Calculated properties

monoclinic Cd2Cs2Te2Se in C2/m by r²SCAN+rVV10 shifted to the HSE06 gap → calculated excess of the optical onset over the energy gap 0.08 eV, photon energy hν at the 10 per micron onset of direct absorption 3.12 eV, direct absorption coefficient at 589 nm 0.00 per μm, ideal solar cell efficiency for a 0.5 μm thick absorber with direct absorption only 15.2 %
RbKMoSe4 in P21/m by r²SCAN+rVV10 → mean Rb Bader volume 28.4 Å³, mean K Bader volume 21.3 Å³, mean Mo Bader volume 16.3 Å³, mean Se Bader volume 38.7 Å³
hexagonal Bi3Pt3Sr in P63/m by r²SCAN+rVV10 → CIELAB lightness L* 76, a* value -1, CIELAB b* 9, C*_ab 9
orthorhombic GaLa in P212121 by r2SCAN → La 5d PDOS at E_F (states/eV/La atom) 0.81, La 4f PDOS at E_F (states/eV/La atom) 0.075, Ga 4s PDOS at E_F (states/eV/Ga atom) 0.022, Ga 4p PDOS at E_F (states/eV/Ga atom) 0.25
orthorhombic Ni2HfB4 in Immm by r2SCAN → interband contribution to ε_2 at 0.5 eV 46, interband contribution to ε_2 at 0.75 eV 31, interband contribution to ε_2 at 1 eV 26, interband contribution to ε_2 at 1.25 eV 23, interband contribution to ε_2 at 1.5 eV 28, interband contribution to ε_2 at 2 eV 20
rhombohedral TiIn2MnO6 in R3 by r²SCAN+U → first-neighbor distance r(Ti–O) 1.92 Å, first-neighbor distance r(Mn–O) 2.08 Å, first-neighbor distance r(In–O) 2.10 Å
triclinic CsK2Fe3P4O14Cl in P-1 by r²SCAN+U → elastic stiffness constant C24 2.5 GPa, elastic stiffness constant C25 3.2 GPa, elastic stiffness constant C26 9.1 GPa, elastic stiffness constant C34 4.1 GPa, elastic stiffness constant C35 -5.2 GPa, elastic stiffness constant C36 -4.4 GPa
trigonal V2GaBiO8 in P-3m1 by r2SCAN → 6s-projected electron count per Bi site in the occupied bands 1.8, DOS-weighted average of E − E_VBM over occupied Bi 6s states -8.29 eV, 6p-projected electron count per Bi site in the occupied bands 1.1, DOS-weighted average of E − E_VBM over occupied Bi 6p states -3.77 eV, 4s-projected electron count per Ga site in the occupied bands 0.4, DOS-weighted average of E − E_VBM over occupied Ga 4s states -6.35 eV
orthorhombic AuCsSe2 in Cmcm by r²SCAN+rVV10 → ΔH_f -0.65 eV per atom
MnZn2 in P-62m by r2SCAN → V/N 14.1 Å³ per atom
orthorhombic SnSr2Te3 in Immm by r²SCAN+rVV10 → mean Sr Bader volume 20.5 Å³, mean Sn Bader volume 27.0 Å³, mean Te Bader volume 48.5 Å³
rhombohedral Rh3Fe2CuS8 in R3m by r2SCAN → average Bader charge of Cu 0.60 e, average Bader charge of Fe 1.19 e, average Bader charge of Rh 0.63 e, average Bader charge of S -0.61 e
monoclinic Zn6Au3Ir in P21/m by r2SCAN → V/N 15.0 Å³ per atom
triclinic AgTi4P6O24 in P-1 by r2SCAN → effective mass m_n* for electrons 13° away from the c axis 1.4 m0, m_e* at 15° from a 4.8 m0, m_e* (⊥ ac) 38 m0
orthorhombic CaLiCs2Br5 in Cmc21 by r²SCAN+rVV10 → electron effective mass along a 0.44 m0, electron m* (∥ c) 0.96 m0, m_e*[010] 6.0 m0
orthorhombic InBaK2As2 in Pmc21 by r²SCAN+rVV10 → visible light transmittance of a 10 nm film 50 %, hyperbolic bandwidth 0.46 eV, average interband ε₂ between 800 and 2500 nm 4.1